First-principles data

transition-state theory on HSE06-D3(BJ)//r²SCAN+rVV10 gives the reaction SiMe3(NHSiMe3) → hmds* + H* (by N-H scission, opening one of the surface's Si-N bonds; SiMe3(NHSiMe3) = hexamethyldisilazane) on amorphous Si3N4 with 4.3 NH2 and 4.3 NH per nm² (1.16 nm² cell, gas at 10 Pa) (remark: r2SCAN+rVV10 missed its lab check on sticking probabilities; its edge-sharing tetrahedra may be unusually reactive; one patch of a glass that a learned potential made; the saddle covers only part of the step; the slab has a lower form; with estimated vibrations) a log10 of the rate constant of the reaction from the adsorbed state in s⁻¹ (250 °C) of -9.6.